Simulation summary

r2SCAN predicts that fcc Ir Σ3(112)[1-10] symmetrical tilt grain boundary with C solute (one solute atom per 0.72 nm²) (remark: this method missed its lab check) has a minimum segregation energy over all sites, relative to an interstitial site in bulk Ir (negative if bound) of -1.06 eV.